BiSb5Se3Te6 in P3m1 | r2SCAN+D3(BJ) | calculated widest gap near the Fermi level 0.310 eV | calculated gap between filled and empty levels 0.310 eV